First-principles data

crystal	case	theory	¹⁴N Fermi contact hyperfine constant [MHz]	¹⁴N anisotropic hyperfine constant b (A∥ = a + 2b) [MHz]	e²Qq/h (¹⁴N) [MHz]	Voronoi atomic spin population ρ [electrons]
gallium nitride (GaN)	nearest-neighbor As_N–Mn_Ga pair, charge +1, spin 3/2, about Cs symmetry, nucleus: N with 1 Mn at 1.90 Å and 3 Ga at 1.98 Å, 1.9 Å from the atom with the most spin	DD-PBE0 on HSE06 geometries	-4.11	-2.42	1.05	-0.068